Computed values

r2SCAN ΔSCF run on beta-silicon nitride [P63/m], Al–vacancy complex (Al_Si–V_N), charge +2, on the N site with 3 Si at 1.73 Å, atom: Si with 3 N at 1.66 Å, 2.4 Å from the defect (remark: such values missed their lab check; the frozen core may make Si's shifts 10 to 20% too large) finished: Si 2p XPS chemical shift relative to the defect-free host = 1.73 eV, Si 2p BE shift due to initial-state effects, relative to the perfect lattice = 1.84 eV, final-state term of the Si 2p CLS (referenced to the defect-free bulk) = -0.11 eV